First-principles data

Cs1 H2 K1 Pt1 (R3m, #160) | WC | ΔHf -0.4 eV per atom
Al1 Hf1 Li1 Pt1 (F-43m, #216) | MACE-MPA-0 (machine-learned potential) | ΔHf -0.9 eV per atom